{"formula": "Ti4CaO9", "sg": "P4/n", "xc": "r²SCAN", "mean Bader charge (Ca) [e]": 1.64, "mean Bader charge (Ti) [e]": 2.25, "mean Bader charge (O) [e]": -1.18}
{"formula": "Ta2CuP", "sg": "P21/m", "xc": "r²SCAN", "mean Bader charge (Ta) [e]": 1.12, "mean Bader charge (Cu) [e]": -0.80, "mean Bader charge (P) [e]": -1.44}
{"formula": "Rh5VTi6", "sg": "Cmmm", "xc": "r²SCAN", "mean Bader charge (Ti) [e]": 1.33, "mean Bader charge (V) [e]": -0.10, "mean Bader charge (Rh) [e]": -1.58}
{"formula": "ZnCuGd2As2O2", "sg": "P-4m2", "xc": "r²SCAN", "mean Bader charge (Gd) [e]": 2.04, "mean Bader charge (Cu) [e]": 0.18, "mean Bader charge (Zn) [e]": 0.52, "mean Bader charge (As) [e]": -1.03, "mean Bader charge (O) [e]": -1.36}